Compound  System  Functional  Remark  Enthalpy relative to the separated reactants at 298 K [kJ mol⁻¹]
reactant complex of the gas-phase ligand exchange TaH3Cp2 + Zn(C2H5)2 → TaH2(C2H5)Cp2 + ZnH(C2H5)  singlet state  r2SCAN-D4//ωB97X-D3(BJ)  not checked against measurements  -49.4
product complex of the gas-phase ligand exchange MoCp2Cl2 + Al(CH3)3 → Mo(CH3)Cp2Cl + Al(CH3)2Cl  singlet state  PW6B95-D3(BJ)//ωB97X-D3(BJ)  not checked against measurements; spin-contaminated  -165.2
the reactant complex of the gas-phase protolysis Al(C2H5)2(NH2) + NH3 → Al(C2H5)(NH2)2 + C2H6  singlet  r2SCAN-D4//ωB97X-D3(BJ)  not checked against measurements  -85.4
intermediate of the gas-phase ligand exchange Pt(CH3)2(cod) + AlH(CH3)2 → PtH(CH3)(cod) + Al(CH3)3  singlet, with both the old and the new bonds; cod: 1,5-cyclooctadiene  PW6B95-D3(BJ)//ωB97X-D3(BJ)  not checked against measurements  -76.3
an intermediate of the gas-phase ligand exchange RhH2F4 + AlH3 → RhH3F3 + AlH2F  quartet, whose only reacting bonds are the old Rh-F and the new Al-F  PW6B95-D3(BJ)//ωB97X-D3(BJ)  not checked against measurements; a species has a lower, rearranged form; a species is a high-lying quartet, not what would really form  -184.3
the reactant complex of the gas-phase ligand exchange Sc(Me-amd)Cp2 + AlCl3 → Sc(Me-amd)CpCl + AlCpCl2  singlet; Me-amd: N,N'-dimethylacetamidinate  PBE0-D3(BJ)//ωB97X-D3(BJ)  not checked against measurements  -179.1
reactant complex of the gas-phase protolysis Rh(EtCp)(chd) + HCOOH → Rh(HCOO)(chd) + EtCpH  singlet; EtCpH: 1-ethylcyclopentadiene, chd: 1,3-cyclohexadiene  ωB97M-V//ωB97X-D3(BJ)  not checked against measurements  -30.6
the reactant complex of the gas-phase abstraction Al(CH3CH(CH3)O)(CH3)2 + O → Al(CH3CH(CH3)O)(CH2)(CH3) + OH  triplet  ωB97M-V//ωB97X-D3(BJ)  not checked against measurements  -146.0
intermediate complex in the ligand exchange Nb(CH3O)5 + AlCl3 → Nb(CH3O)4Cl + Al(CH3O)Cl2 in the gas phase  spin singlet, original and newly formed bonds coexisting  PBE0-D3(BJ)//ωB97X-D3(BJ)  not checked against measurements  -207.1
In(C2H5)2Cl···Zn(C2H5)Cl product complex formed by gas-phase ligand exchange between In(C2H5)Cl2 and Zn(C2H5)2  singlet state  PW6B95-D3(BJ)//ωB97X-D3(BJ)  not checked against measurements  -146.6
the product complex of the gas-phase ligand exchange HfCl4 + In(CH3)3 → Hf(CH3)Cl3 + In(CH3)2Cl  singlet  ωB97M-V//ωB97X-D3(BJ)  not checked against measurements  -73.8
intermediate of the gas-phase ligand exchange NiH(tmeda)Cl + BH3 → NiH2(tmeda) + BH2Cl  triplet, with both the old and the new bonds; tmeda: tetramethylethylenediamine  PW6B95-D3(BJ)//ωB97X-D3(BJ)  not checked against measurements; a ground state's spin is unsure  -98.8
Hf(CH3)2I2···Al(CH3)2I product complex formed by gas-phase ligand exchange between Hf(CH3)I3 and Al(CH3)3  singlet state  PW6B95-D3(BJ)//ωB97X-D3(BJ)  not checked against measurements  -69.2
reactant complex of the gas-phase addition W((CH3)3CN)2(N(CH3)2)2 + N2H4 → W((CH3)3CNH)((CH3)3CN)(N(CH3)2)2(NH2NH)  singlet state  PW6B95-D3(BJ)//ωB97X-D3(BJ)  not checked against measurements  -26.9
reactant complex of the gas-phase protolysis Ni(Me-amd)2 + HCOOH → Ni(Me-amd)(HCOO) + HMe-amd  singlet; HMe-amd: N,N'-dimethylacetamidine, Me-amd: N,N'-dimethylacetamidinate  PW6B95-D3(BJ)//ωB97X-D3(BJ)  not checked against measurements  -49.5
product complex of the gas-phase protolysis Ru(CH3)Cp(CO)2 + CH3OH → Ru(CH3O)(CH3)(CO)2 + CpH  singlet state  PBE0-D3(BJ)//ωB97X-D3(BJ)  not checked against measurements  101.4